Simulation summary

| Formula | Space group | System | Method | Remark | Substitution energy [eV] |
|---|---|---|---|---|---|
| S2Se2SnV | No. 164 | Ga_V defect, 1 out of 4 | r²SCAN | doubtful: it includes the strain energy of another functional's geometry | 1.7 |
| Cs3Li3As2 | R-3m | Te substituting for As, 1 in 8 | r²SCAN | doubtful: it includes the strain energy of another functional's geometry | -0.3 |
| 4H-zinc(II) sulfide | - | As_Zn defect (site 2 of 2), 1 out of 16 | r2SCAN+rVV10 | - | 4.3 |
| Cu3Au-type Cu3Pt | - | Si_Pt defect, 1 out of 8 | r²SCAN | - | 0.1 |